hydroxylated monoclinic ZrO₂(1̄11) surface (4.5 bridging OH/nm²), surface Zr atom (bonded to 6 O, and to O of the adsorbate; 1.6 Å below the adsorbate-free surface's top heavy atom) beside intact adsorbed W(CO)6, areal coverage of 0.75 per square nanometer; r2SCAN+rVV10; shortest Zr–O bond length 1.99 Å; longest Zr–O bond length 2.32 Å; Zr(surface)-O(adsorbate) bond distance 2.61 Å